Computed values

r²SCAN+rVV10 predicts that a parallel bilayer of GaSe-type InTe with its upper layer shifted 1/6 of the cell's long diagonal from AbbA AbbA stacking (sites lettered from the bottom, anions in capitals, AbbA BccB is at 1/3) (remark: not checked against measurements) has a ΔE_stack w.r.t. AbbA BccB of 63.61 meV per unit cell, a vertical separation between the closest atomic planes of neighboring layers of 3.893 Å and a potential step (top vacuum minus bottom vacuum) of -4.7 mV. rev-vdW-DF2 gives a bilayer of GaSe-type GaInTe2 (Te-Ga-In-Te from the bottom) midway between AbbA BccB and AbbA CaaC stacking (stacking listed bottom to top, anions in uppercase) (remark: not checked against measurements; sensitive to the choice of valence shells) a ΔE_stack w.r.t. AbbA BccB of 25.10 meV per unit cell and a vertical separation between the closest atomic planes of neighboring layers of 3.470 Å.